Calculated properties

compound, system, theory, remark, pseudocubic short-axis length [Å], intermediate axis length of the pseudocubic unit cell [Å], largest pseudocubic lattice parameter [Å]
monoclinic (P21/c) Hf0.5Zr0.5O2 with Sc on 6.25% of the cation sites and compensating vacancies on 1.56% of the O sites, "clamped to the polar phase's (111) plane at +1% biaxial strain, in its own lowest orientation, one quasi-random Hf15Zr15Sc2O63 cell", DFT-LDA, not checked against measurements, 4.886, 5.032, 5.248
"lutetium and tantalum co-doped Hf0.5Zr0.5O2, antipolar orthorhombic phase (Pbca), at 12.5% and 12.5% of cation sites, respectively", "stress-free, one quasi-random Hf12Zr12Lu4Ta4O64 cell", GGA-PBEsol, not checked against measurements, 5.008, 5.067, 5.230
tetragonal (P42/nmc) HfO2 with Nd on 6.25% of the cation sites and compensating vacancies on 1.56% of the O sites, "stress-free, one quasi-random Hf30Nd2O63 cell", r2SCAN+rVV10, "not checked against measurements; the tetragonal cell is distorted, and is tetragonal only on average", 5.103, 5.108, 5.147
antipolar orthorhombic (Pbca) ZrO2, "clamped to the polar phase's (111) plane at -3% biaxial strain, in its own lowest orientation", GGA-PBEsol, not checked against measurements, 4.983, 5.014, 5.189
tetragonal P42/nmc ZrO2 co-doped with Y on 12.5% of cation sites and F on 6.25% of anion sites, "stress-free, one quasi-random Zr28Y4O60F4 cell", DFT-LDA, not checked against measurements, 5.073, 5.077, 5.138
polar o-ZrO2 with 6.25% of the cations replaced by Gd and 1.56% of the O sites left vacant as compensation, "clamped to the polar phase's (001) plane at +3% biaxial strain, in its own lowest orientation, one quasi-random Zr30Gd2O63 cell", DFT-LDA, not checked against measurements, 4.936, 5.194, 5.372
Ca-doped antipolar orthorhombic Pbca Hf0.5Zr0.5O2 with 3.12% Ca on the cation sites and 1.56% charge-compensating O vacancies on the O sites, "clamped to the polar phase's (001) plane at -2% biaxial strain, in its own lowest orientation, one quasi-random Zr16Hf15CaO63 cell", GGA-PBEsol, not checked against measurements, 4.938, 5.140, 5.250
"HfO2:La,Ti (P21/c monoclinic), La on 12.5% and Ti on 6.25% of cation sites, compensating vacancies on 3.12% of O sites", "stress-free, one quasi-random Hf26La4Ti2O62 cell", r2SCAN+rVV10, not checked against measurements, 5.143, 5.200, 5.324
"non-polar orthorhombic (Pbcn) HfO2 with Y on 6.25% of the cation sites, Ti on 3.12% of the cation sites and compensating vacancies on 1.56% of the O sites", "stress-free, one quasi-random Hf29Y2TiO63 cell", r2SCAN+rVV10, not checked against measurements, 4.945, 5.211, 5.677
HfO2 in the tetragonal P42/nmc phase with 6.25% cerium substitution on the cation sublattice, "clamped to the polar phase's (111) plane at -2% biaxial strain, in its own lowest orientation, one quasi-random Hf30Ce2O64 cell", r2SCAN+rVV10, "not checked against measurements; the tetragonal cell is distorted, and is tetragonal only on average", 5.122, 5.129, 5.276
Al-doped antipolar orthorhombic Pbca Hf0.5Zr0.5O2 with 6.25% Al on the cation sites and 1.56% charge-compensating O vacancies on the O sites, "clamped to the polar phase's (111) plane at 0% biaxial strain, in its own lowest orientation, one quasi-random Hf15Zr15Al2O63 cell", r2SCAN+rVV10, not checked against measurements, 4.992, 5.056, 5.219
Pbca-phase ZrO2:V (V on 12.5% of cation sites) with compensating cation vacancies on 3.12% of cation sites, "stress-free, one quasi-random Zr27V4O64 cell", r2SCAN meta-GGA, not checked against measurements, 4.999, 5.092, 5.247
"ZrO2:Gd,Ga (P21/c monoclinic), Gd on 3.12% and Ga on 3.12% of cation sites, compensating vacancies on 1.56% of O sites", "stress-free, one quasi-random Zr30GdGaO63 cell", r2SCAN meta-GGA, not checked against measurements, 5.166, 5.220, 5.344
P42/nmc tetragonal ZrO2 containing 6.25% lanthanum and 6.25% tantalum on the metal sites, "clamped to the polar phase's (001) plane at -2% biaxial strain, in its own lowest orientation, one quasi-random Zr28La2Ta2O64 cell", DFT-LDA, not checked against measurements, 4.951, 5.125, 5.141
Sn-doped antipolar orthorhombic Pbca Hf0.5Zr0.5O2 with 37.5% of the cation sites occupied by Sn, "stress-free, one quasi-random Sn12Hf10Zr10O64 cell", r2SCAN meta-GGA, not checked against measurements, 5.018, 5.076, 5.225
P42/nmc tetragonal ZrO2 containing 6.25% scandium and 6.25% niobium on the metal sites, "stress-free, one quasi-random Zr28Sc2Nb2O64 cell", r2SCAN+rVV10, not checked against measurements, 5.070, 5.075, 5.200
"Pbcn-phase HfO2 with La and Nb substituting 3.12% and 3.12% of the cations, respectively", "stress-free, one quasi-random Hf30LaNbO64 cell", GGA-PBEsol, not checked against measurements, 4.927, 5.207, 5.714
Hf0.5Zr0.5O2 in the tetragonal P42/nmc phase with 3.12% titanium substitution on the cation sublattice, "stress-free, one quasi-random Zr16Hf15TiO64 cell", HSE06 hybrid DFT, not checked against measurements, 5.062, 5.062, 5.196
Pbca-HfO2 (antipolar orthorhombic polymorph), "clamped to the polar phase's (111) plane at -2% biaxial strain, in its own lowest orientation", r2SCAN+rVV10, not checked against measurements, 4.961, 5.011, 5.182
P42/nmc tetragonal HfO2 containing 3.12% silicon and 3.12% tin on the metal sites, "stress-free, one quasi-random Hf30SiSnO64 cell", DFT-LDA, "not checked against measurements; the tetragonal cell is distorted, and is tetragonal only on average", 5.002, 5.019, 5.128
monoclinic (P21/c) Hf0.5Zr0.5O2 with Al on 3.12% of the cation sites and F on 1.56% of the anion sites, "stress-free, one quasi-random Zr16Hf15AlO63F cell", r2SCAN meta-GGA, not checked against measurements, 5.129, 5.183, 5.324
polar orthorhombic (Pca21) HfO2 with Si on 6.25% of the cation sites, "clamped to the polar phase's (001) plane at -1% biaxial strain, in its own lowest orientation, one quasi-random Hf30Si2O64 cell", DFT-LDA, not checked against measurements, 4.899, 5.003, 5.155
antipolar orthorhombic (Pbca) ZrO2 with Ti on 6.25% of the cation sites, "clamped to the polar phase's (001) plane at +2% biaxial strain, in its own lowest orientation, one quasi-random Zr30Ti2O64 cell", r2SCAN+rVV10, not checked against measurements, 4.928, 5.141, 5.370
"monoclinic (P21/c) ZrO2 with Y on 12.5% of the cation sites and compensating vacancies on 3.12% of the O sites, with the dopants filling adjacent cation planes in turn, normal to the polar phase's b axis", "stress-free, Zr28Y4O62 cell", r2SCAN meta-GGA, -, 5.200, 5.248, 5.338
"tetragonal P42/nmc phase of HfO2 with La (12.5% of cation sites) and Ce (6.25% of cation sites), charge-balanced by vacancies on 3.12% of the O sublattice", "stress-free, one quasi-random Hf26La4Ce2O62 cell", GGA-PBEsol, "not checked against measurements; the tetragonal cell is distorted, and is tetragonal only on average", 5.125, 5.162, 5.248
"indium and tantalum co-doped HfO2, antipolar orthorhombic phase (Pbca), at 3.12% and 3.12% of cation sites, respectively", "stress-free, one quasi-random Hf30InTaO64 cell", DFT-LDA, not checked against measurements, 4.948, 5.002, 5.176
polar orthorhombic (Pca21) ZrO2 with Ca on 3.12% of the cation sites and compensating vacancies on 1.56% of the O sites, "clamped to the polar phase's (001) plane at -3% biaxial strain, in its own lowest orientation, one quasi-random Zr31CaO63 cell", GGA-PBEsol, not checked against measurements, 4.903, 5.101, 5.322
P42/nmc tetragonal HfO2 containing 3.12% silicon and 3.12% titanium on the metal sites, "stress-free, one quasi-random Hf30SiTiO64 cell", HSE06 hybrid DFT, "not checked against measurements; the tetragonal cell is distorted, and is tetragonal only on average", 5.052, 5.054, 5.199
Er-substituted m-phase Hf0.5Zr0.5O2 (P21/c) with an Er cation fraction of 6.25% and a compensating O-vacancy fraction of 1.56%, "clamped to the polar phase's (111) plane at +2% biaxial strain, in its own lowest orientation, one quasi-random Hf15Zr15Er2O63 cell", GGA-PBEsol, not checked against measurements, 4.971, 5.128, 5.322
tetragonal (P42/nmc) ZrO2 with Sr on 6.25% of the cation sites and Mo on 6.25% of the cation sites, "stress-free, one quasi-random Zr28Sr2Mo2O64 cell", HSE06 hybrid DFT, not checked against measurements, 5.110, 5.140, 5.229
"oxygen-deficient m-Hf0.25Zr0.75O2, S.G. P21/c, 3.12% of the oxygen sublattice vacant without charge compensation", "stress-free, one quasi-random Zr24Hf8O62 cell", DFT-LDA, not checked against measurements, 5.071, 5.172, 5.222
monoclinic (P21/c) ZrO2 with Ta on 12.5% of the cation sites and compensating vacancies on 3.12% of the cation sites, "stress-free, one quasi-random Zr27Ta4O64 cell", r2SCAN+rVV10, not checked against measurements, 5.104, 5.214, 5.261